Calculated properties

Q: What does HSE06 give for interstitial H next to interstitial H in alpha-Al2O3 (R-3c) (charge +1, spin 1/2, about C1 symmetry, nucleus: Al with 6 O at 1.90 to 1.93 Å and 1 H at 1.98 Å, 1.98 Å from the atom with the most spin) (remark: this charge is never the stable one; the isotropic part lacks core polarization)?
A: The smallest-magnitude principal value of the ²⁷Al hyperfine tensor is -19.6 MHz, the intermediate-magnitude principal value of the ²⁷Al hyperfine tensor is -23.2 MHz and the largest-magnitude principal component of A(²⁷Al) is -23.3 MHz.

Q: What does HSE06 give for P on Al's site in wurtzite AlN (P63mc) (charge -3, spin 1/2, about C1 symmetry, nucleus: Al with 4 N at 1.85 to 1.90 Å, 4.67 Å from the atom with the most spin) (remark: this charge is never the stable one; the isotropic part lacks core polarization)?
A: The smallest-magnitude principal value of the ²⁷Al hyperfine tensor is 10.8 MHz, the intermediate-magnitude principal value of the ²⁷Al hyperfine tensor is 11.0 MHz and the largest-magnitude principal component of A(²⁷Al) is 14.3 MHz.